Computed values

Task: estimate the HSE06 result for magnesium on the zirconium site next to nitrogen on the oxygen site in m-zirconium dioxide (minimum-energy configuration at every charge state) (remark: its two charges lie on unlike sites or axes; not checked against measurements).
Answer: trap level E_t − E_v (0/+1) 2.39 eV, pressure coefficient of the (+1/0) transition level relative to the valence band maximum -16 meV/GPa and shift per unit pressure of the (+1/0) trap depth measured from the conduction band edge, E_C − E_T 12 meV/GPa

Q: What does r²SCAN+rVV10//rev-vdW-DF2 give for the reaction Mo((CH3)3CN)2(N(CH3)2)2* → Mo((CH3)3CN)2(N(CH3)2)* + N(CH3)2* on Mo(321) precovered with 1.8 (CH3)3CN per nm² (A = 1.67 nm²) (remark: the same calculation in rev-vdW-DF2 missed its lab check on clean surfaces' barriers; it may split as it lands)?
A: The E_a from the adsorbed reactant is 0.18 eV.

Task: estimate the r²SCAN with HSE06 band edges result for gold at an interstitial site in α-tellurium dioxide (remark: a lower state may be missing; spin-orbit coupling matters here, and is left out; less sure for a partly filled d or f shell; the carriers may be the host's own; an unsure finite-size correction; a charge may not be stable; the host's gap may be too narrow).
Answer: trap level E_t − E_v (+2/+3) 1.05 eV and trap depth E_c − E_t (+2/+3) 3.11 eV

Q: What does r²SCAN+rVV10 give for the band of the antisymmetric C-H stretch of CH3 bonded to Si (6 modes per cell) at the reacting site before the step O-SiMe3* + Al2Me6 → O-Al2Me5* + SiMe4 (earlier: SiMe3(NMe2) binds at O-H and loses NMe2 as HNMe2) on hydroxylated (101) face of α-cristobalite SiO2 with 4.9 OH nm⁻² present as single silanols (simulation cell of 1.6 nm²) (remark: such values missed their lab check in r2SCAN+rVV10)?
A: The intensity-weighted band centre (harmonic) is 3094 cm^-1, the anharmonic frequency (Morse estimate) is 2968 cm^-1 and the harmonic band position after H → D exchange is 2288 cm^-1.

Task: estimate the ωB97X-D3(BJ) result for the pre-reaction adduct of Mo(N(CH3)2)4 and N2H4 on the gas-phase protolysis path yielding Mo(N(CH3)2)3(NH2NH) + HN(CH3)2 (spin-zero state).
Answer: entropy relative to the separated reactants at 298 K and 1 bar -179.8 J/(mol K) and total Hirshfeld charge of the reactant 1 fragment -0.11 e

Q: What does binary-encounter-Bethe (BEB) theory on G0W0 levels//ωB97X-D3(BJ) give for gaseous TiClBr3 (name: tribromochlorotitanium) (remark: not checked against measurements)?
A: The peak electron-impact TICS is 19.1 Å² and the electron energy at the peak of the ionisation cross section is 65 eV.

Task: estimate the HSE06 on r²SCAN geometries result for a Zn atom (with a share of the trapped electrons; neighbours O at 1.94 and 1.94 Å; nearest metal Ga at 2.47 Å; 1.29 Å from the defect) at an O vacancy (charge 0; the missing O was bonded to 1 Ga and 2 Zn; nearest metals Zn at 1.3 Å, Ga at 1.6 Å, Zn at 2.2 Å, Zn at 3.4 Å and Ga at 3.4 Å) in amorphous Ga-Zn-O with Ga:Zn = 1:2 (remark: such values missed their lab check; a learned potential made the glass).
Answer: ⁶⁷Zn quadrupole coupling constant (C_Q) 43.1 MHz and η_Q 0.39

Task: estimate the r²SCAN ΔSCF on r²SCAN+rVV10 geometries result for a surface Pd atom (bonded to 9 Pd, and to Si of the adsorbate; 0.1 Å above the adsorbate-free surface's top heavy atom; Pd-Pd 2.73 to 2.80 Å, Pd-adsorbate Si 2.61 Å) beside reacted SiH2Cl2 (split into Cl2Si (on Pd) and 2 × H (on Pd)) on adsorbate-free Pd (111) facet (adsorption density 0.95 nm⁻²) (remark: its lab check passed, but had no case like this; other products may be lower).
Answer: BE(Pd 3d5/2) relative to the Fermi edge with single-line experimental calibration 335.11 eV, E_B(Pd 3d5/2) − E_B(substrate Pd 3d5/2) 0.02 eV, initial-state part of BE(Pd 3d5/2) − BE(substrate Pd 3d5/2) -0.24 eV and final-state (screening) contribution to the Pd 3d5/2 binding energy shift from the substrate line 0.26 eV